Computed values

At the WC level, Mn2PtZn in P4/mmm shows a density of states within about 0.4 eV of the Fermi level of 0.773 states/eV per atom and a largest spin moment on one atom of 3.528 μB.
According to GLLB-SC, TiGeO4 in Pmmm (+1% uniaxial strain along [100]) has a mean electron effective mass of 0.50 m_e.